Calculated properties

According to r2SCANh, Cu16MgZn7Ge8S32 (space group P-42m) has a net magnetic moment μ of 0.00 μB/atom. At the DFT (r2SCAN) level, Ag24TeS7F8 (space group R3) shows a net magnetic moment μ of 0.00 μB/atom. According to DFT (r2SCAN), ZrGa₃ (space group I4/mmm) has a net magnetic moment μ of 0.00 μB/atom. According to DFT (r2SCAN), Pd₃Ag₄ (space group Immm) has a net magnetic moment μ of 0.00 μB/atom. At the r2SCAN+D4 level, As2O3 (space group P21) shows a net magnetic moment μ of 0.00 μB/atom. According to DFT (r2SCAN), Pt₅Cu (space group C2/m) has a net magnetic moment μ of 0.00 μB/atom. According to r2SCAN+rVV10, In2GeSiSe6 (space group P31m) has a net magnetic moment μ of 0.00 μB/atom. At the DFT (r2SCAN) level, V₃AlC₂ (space group P6₃/mmc) shows a net magnetic moment μ of 0.00 μB/atom. At the hybrid DFT (HSE06) level, AgInS2 (space group Pna21) shows a net magnetic moment μ of 0.00 μB/atom. At the DFT (LDA) level, Ba2NiIr (space group Amm2) shows a net magnetic moment μ of 0.00 μB/atom. At the hybrid DFT (HSE06) level, YInO₃ (yttrium indium oxide) (space group P6₃cm) shows a net magnetic moment μ of 0.00 μB/atom. According to hybrid DFT (HSE06), La₂MoO₆ (space group I-42m) has a net magnetic moment μ of 0.00 μB/atom.